{"compound": "(111) surface of germanium with one H atop every top-layer Ge atom", "system": "etch step (*Ge)2GeI2 + I(g) → (*Ge)GeI3 + *Ge• (I• breaking the Ge-Ge back bond; once the site has reacted with 1 HI), 1.25 nm² cell", "method": "RPBE//r2SCAN+rVV10", "remark": "r2SCAN+rVV10 missed its lab check on barriers; its electronic state is in doubt; semilocal DFT tends to lower or remove radicals' barriers", "activation barrier (from the adsorbed state) [eV]": 0.37, "reverse barrier [eV]": 0.65}
{"compound": "SnF4 (001)", "system": "ligand transfer F* + AlCl(CH3)2 → CH3* + AlFCl(CH3), which hands CH3 to a top Sn atom (originally bonded to 6 F), 1.65 nm² cell", "method": "r2SCAN+rVV10", "remark": "this method missed its lab check on barriers; a higher saddle may lie on the way; the barrier may be largely the molecule's release from another site", "activation barrier (from the adsorbed state) [eV]": 0.57, "transition-state energy (relative to the separated reactants) [eV]": -0.35, "reverse barrier (from the adsorbed products) [eV]": 2.68, "overall barrier (largest rise from any state to a later one, desorption included) [eV]": 1.20}
{"compound": "α-cristobalite SiO2(101) with 4.9 single silanols per nm²", "system": "reaction O-AlMeCl* + O3 → O-AlCl(CH2-OOOH)* (oxidant's insertion; following O-H* + AlMe2Cl → O-AlMeCl* + CH4; the grafted Al is bonded to one O and one OH of the surface), 1.63 nm² cell", "method": "RPBE//r2SCAN+rVV10", "remark": "not checked against measurements; one determinant describes ozone poorly; the saddle may be that of another motion", "activation barrier (from the adsorbed state) [eV]": 0.65, "transition-state energy (relative to the separated reactants) [eV]": 0.69, "reverse barrier [eV]": 2.07, "overall barrier (largest rise from any state to a later one) [eV]": 0.69}
{"compound": "H/Ge(111) surface, H-covered everywhere but the reaction site", "system": "reaction Cl* + H* → HCl(g) (recombinative desorption) at two neighbouring top atoms (Ge-Cl and Sn-H), 1.25 nm² cell", "method": "r2SCAN+rVV10", "remark": "this method missed its lab check on barriers; no saddle was found", "activation barrier [eV]": 1.97}
{"compound": "m-ZrO2(-111) (clean)", "system": "reaction ZnEt* → Zn* + Et* (further dissociation; following ZnEt2 → ZnEt* + Et*; the grafted Zn is bonded to one O of the surface), 1.33 nm² cell", "method": "RPBE//r2SCAN+rVV10", "remark": "not checked against measurements; the saddle may be that of another motion", "activation barrier [eV]": 2.51, "reverse barrier [eV]": -0.08, "overall barrier (largest rise from any state to a later one) [eV]": 2.59}
{"compound": "clean Si0.5Ge0.5(001)-(2×1) with ain-plane = a_Si (ε = −2.0%)", "system": "reaction SiH3CH3(g) → SiH2CH3* + H* (dissociative adsorption; SiH2CH3 goes to the Ge atom and H to the Si atom) at the two atoms of one dimer (bare Si and bare Ge), 2.36 nm² cell", "method": "r2SCAN+rVV10", "remark": "this method missed its lab check on barriers; one random arrangement of the alloy", "activation barrier (from the adsorbed state) [eV]": 0.47, "transition-state energy (relative to the separated reactants) [eV]": -0.20, "reverse barrier [eV]": 1.74, "overall barrier (largest rise from any state to a later one) [eV]": 0.47}
{"compound": "+3.0% in-plane-strained GaN(0001) surface covered with H apart from the reacting site", "system": "reaction NH3(g) + CH3* → NH2* + CH4(g) (exchange with a surface group; the molecule's H atom bonds to the surface group's C atom, and the rest of the molecule stays on the surface) at a surface Ga atom, H on three top atoms in four, a neighbouring Ga bears H, 1.11 nm² cell", "method": "RPBE//r2SCAN+rVV10", "remark": "not checked against measurements", "activation barrier (from the adsorbed state) [eV]": 1.50, "transition-state energy (relative to the separated reactants) [eV]": 0.37, "reverse barrier (from the adsorbed products) [eV]": 0.42}
{"compound": "GeSe (amorphous)", "system": "reaction Ge-Ge + CH3OH → Ge-OCH3 + H-Ge of one molecule with one Ge-Ge bond, at the bond with the lowest transition state found", "method": "PBE0-D3(BJ) on r2SCAN+rVV10 geometries", "remark": "barely checked against measurements; a learned potential made the glass; probably about 0.2 eV too low, to judge by coupled cluster on molecules; a higher saddle may lie on the way", "activation barrier (from the molecule's lowest state beside the bond) [eV]": 0.58}
{"compound": "fluorinated α-Al2O3(0001), θ(F) = 10.2 nm⁻²", "system": "ligand transfer F* + AlCl2(CH3) → Cl* + AlFCl(CH3), which hands Cl to a top Al atom (originally bonded to 2 O and 2 F), 1.37 nm² cell", "method": "ωB97M-V//r2SCAN+rVV10", "remark": "r2SCAN+rVV10 missed its lab check on barriers; a higher saddle may lie on the way; a lower path may exist; the starting site has a lower form", "activation barrier (from the adsorbed state) [eV]": 0.61, "transition-state energy (relative to the separated reactants) [eV]": -1.04, "reverse barrier (from the adsorbed products) [eV]": 0.36}
{"compound": "hydroxylated rutile SnO2(110), with 4.7 terminal OH and 4.7 bridging OH per nm²", "system": "reaction O-Sn(iPr)(NMe2)2* + H2O → O-Sn(iPr)(NMe2)(OH)* + HNMe2 (co-reactant's ligand exchange; following O-H* + Sn(iPr)(NMe2)3 → O-Sn(iPr)(NMe2)2* + HNMe2; the grafted Sn is bonded to one O of the surface), 1.29 nm² cell", "method": "r2SCAN+rVV10", "remark": "this method missed its lab check on barriers; a lower path may exist; sensitive to the slab's thickness", "activation barrier (from the adsorbed state) [eV]": 0.38, "transition-state energy (relative to the separated reactants) [eV]": -0.32}
{"compound": "β-Si3N4(0001) with 6.0 NH2 and 6.0 NH per nm²", "system": "reaction N-GaMe2* + N2H4 → N-GaMe(NHNH2)* + CH4 (co-reactant's ligand exchange; following N-H* + GaMe3 → N-GaMe2* + CH4; the grafted Ga is bonded to one N and one NH2 of the surface), 1.50 nm² cell", "method": "r2SCAN+rVV10", "remark": "this method missed its lab check on barriers", "activation barrier (from the adsorbed state) [eV]": 1.49, "transition-state energy (relative to the separated reactants) [eV]": 0.90, "reverse barrier (from an intermediate) [eV]": 1.95}
{"compound": "bare Cu(111)", "system": "reaction SiH2* → SiH* + H* (further dissociation; following SiH4 → SiH3* + H* and then SiH3* → SiH2* + H*; the grafted Si is bonded to three Cu of the surface), 0.88 nm² cell", "method": "RPBE//r2SCAN+rVV10", "remark": "not checked against measurements", "activation barrier [eV]": 0.24, "reverse barrier [eV]": 0.23}